First-principles data

rhombohedral MgMnC2O6 (space group R-3, no. 148), -0.5% biaxial strain in the (10-10) plane; PET-OMat-S (machine-learned potential); E_strain 0.288 meV atom⁻¹; direction-averaged in-plane stress σip (positive for tension) -0.914 GPa